methylated amorphous SiO2 with 2.8 Si-CH3/nm² and 1.4 OH/nm² (model of SiOCH), reaction Ru(tmm)(CO)3 → Ru(tmm)(CO)2* + CO (Ru(tmm)(CO)3 = tricarbonyl(trimethylenemethane)ruthenium) at a full inhibitor layer of (3-aminopropyl)triethoxysilane (bound by APTES + H* → SiC7H18NO2* + C2H6O; 0.7 per nm²), 1.45 nm² cell, gas at 10 Pa by transition-state theory on rev-vdW-DF2//r²SCAN+rVV10 (remark: not checked against measurements; one patch of a glass that a learned potential made; the slab may have a lower form; with estimated vibrations) -> log10 of the net rate per site in s⁻¹ at 150 °C, ignoring competing reactions -17.6, log10 of the net rate per site in s⁻¹ at 250 °C, ignoring competing reactions -14.3, log10 of the net rate per site in s⁻¹ at 350 °C, ignoring competing reactions -12.1
bare W(110), MoO2Br2 adsorbed on a full inhibitor layer of bis(dimethylamino)dimethylsilane (bound by SiMe2(NMe2)2 → SiC4H12N* + C2H6N*; 1.3 per nm²), 1.48 nm² cell by r²SCAN+rVV10 (remark: not checked against measurements) -> molecular adsorption energy, E(surface + molecule) − E(surface) − E(molecule) -1.48 eV